DFT results

Formula & Space group & System & Theory & Remark & Result & expt. \\
\hline
wurtzite CdS & P63mc & +1.5% biaxial strain in the (0001) plane & PBEsol & doubtful & ⟨ε_∞⟩ 6.470; direction-averaged n(0) 2.544 & unstrained CdS (P63mc): electronic permittivity = 5.3; unstrained CdS (wurtzite, P63mc): refractive index = 2.529 \\
MgZnO₂ & R3m & - & LDA & - & ⟨ε_∞⟩ 3.857 & - \\
zinc-blende silver monoiodide & - & - & PBEsol & doubtful & ⟨ε_∞⟩ 5.550 & electronic permittivity = 4.9 (zincblende) \\
hafnium(IV) selenide (HfSe₂) & P2₁/c & +1% (100) biaxial strain & r2SCAN & doubtful & ⟨ε_∞⟩ 11.38; direction-averaged n(0) 3.373 & unstrained HfSe2 (P-3m1): electronic permittivity = 8.05 (in the basal plane, infrared reflectivity), refractive index = 2.84 \\
SiGe₂N₄ & I4̄2d & - & PBEsol+D3(BJ) & - & ⟨ε_∞⟩ 5.367; direction-averaged n(0) 2.317; refractive index difference n_e − n_o -0.008 & - \\
alpha-beryllium monoxide & - & -0.8% [0001] uniaxial strain & PBE & - & ⟨ε_∞⟩ 3.093 & unstrained BeO (wurtzite, P63mc): electronic permittivity = 3 \\
Mg₂HgSeTe₂ & P3m1 & - & PBEsol & doubtful & ⟨ε_∞⟩ 8.274; direction-averaged n(0) 2.877 & - \\
Ag2S & Cmcm & +2.4% biaxial strain in the (100) plane & PBEsol & doubtful & ⟨ε_∞⟩ 9.806; direction-averaged n(0) 3.131 & unstrained Ag2S (P21/c): refractive index = 3.55 (at 589 nm) \\
YScInN₃ & I4mm & -2% (100) biaxial strain & PBE & doubtful & ⟨ε_∞⟩ 10.45; direction-averaged n(0) 3.233 & - \\
InAlN2 & P3m1 & - & LDA & doubtful & ⟨ε_∞⟩ 6.454; direction-averaged n(0) 2.540 & - \\
hexagonal gallium mononitride & - & - & PBE+D3 & - & ⟨ε_∞⟩ 6.030; direction-averaged n(0) 2.455 & electronic permittivity = 5.35 (hexagonal, 298 K), refractive index = 2.4 (wurtzite, at 555 nm, 300 K) \\
magnesium monosulfide (MgS) & F4̄3m & - & LDA & - & ⟨ε_∞⟩ 4.195; direction-averaged n(0) 2.048; refractive index difference n_e − n_o 0.000 & MgS (Fm-3m): refractive index = 2.268 (at 589 nm, 298 K); MgS (rock-salt, Fm-3m): electronic permittivity = 5.11 \\
indium monochloride (InCl) & Cmcm & - & PBEsol & doubtful & ⟨ε_∞⟩ 7.326; direction-averaged n(0) 2.707 & - \\
Al₃As₂Sb & Imm2 & - & PBEsol & doubtful & ⟨ε_∞⟩ 10.59; direction-averaged n(0) 3.254 & - \\
CdHgBr2I2 & P-4m2 & +3% biaxial strain in the (001) plane, other dimensions held & PBE+D3(BJ) & doubtful & ⟨ε_∞⟩ 4.762 & - \\
AgBr & F-43m & +1.5% biaxial strain in the (001) plane, other dimensions held & PBE & doubtful & ⟨ε_∞⟩ 4.318; direction-averaged n(0) 2.078 & unstrained AgBr (NaCl type, Fm-3m): electronic permittivity = 4.62; unstrained AgBr (face centered cubic, Fm-3m): refractive index = 2.25 (at 600 nm) \\
spinel Y₂CdS₄ & - & -1.5% (001) biaxial strain & PBEsol & doubtful & ⟨ε_∞⟩ 6.500; direction-averaged n(0) 2.550 & - \\
SrCaF₄ & P4/nmm & - & PBE & - & ⟨ε_∞⟩ 2.276; direction-averaged n(0) 1.509; refractive index difference n_e − n_o 0.003 & - \\
rubidium hydride (RbH) & Fm3̄m & constrained to the CsH lattice & LDA & - & ⟨ε_∞⟩ 2.903; direction-averaged n(0) 1.704; refractive index difference n_e − n_o 0.000 & - \\
rutile magnesium difluoride & P4₂/mnm & -1% (001) biaxial strain & PBEsol & - & ⟨ε_∞⟩ 2.035; direction-averaged n(0) 1.427; refractive index difference n_e − n_o 0.015 & unstrained MgF2 (P42/mnm): refractive index = 1.38 (approximate), size of the birefringence = 0.012 (single crystal, green light, optically positive); unstrained MgF2 (rutile, P42/mnm): electronic permittivity = 1.9 \\
lead(II) metasilicate (PbSiO₃) & Pm3̄m & biaxially strained by +1.6% in the (111) plane, cell otherwise fixed & PBE & - & ⟨ε_∞⟩ 6.014; direction-averaged n(0) 2.452; refractive index difference n_e − n_o 0.001 & unstrained PbSiO3 (alamosite, P2/c): size of the birefringence = 0.021 (single crystal, at 589 nm); unstrained PbSiO3 (monoclinic): refractive index = 1.961 (at 589 nm, single value) \\
zinc monoxide (ZnO) & P4₂/mnm & - & PBE & doubtful & ⟨ε_∞⟩ 5.210; direction-averaged n(0) 2.283 & ZnO (2H, P63mc): electronic permittivity = 3.72; ZnO (zincite, P63mc): refractive index = 2.004 (at 589 nm, single value) \\
TeSe₅ & P1 & ε = -3% along [001], all other strain components zero & PBEsol & doubtful & ⟨ε_∞⟩ 34.87; direction-averaged n(0) 5.905 & - \\
lithium bisulfide (LiHS) & Ama2 & shear strain of +6.75% between the [001] and [010] directions & PW91 & - & ⟨ε_∞⟩ 3.200; direction-averaged n(0) 1.789 & - \\